Calculated properties

| compound | space group | case | functional | density of electronic states g(E) within roughly 0.2 eV on either side of the Fermi level [states/eV per atom] |
|---|---|---|---|---|
| cubic AuBiAs(001) surface | P2₁3 | 13.1 Å film | BEEF-vdW | 0.402 |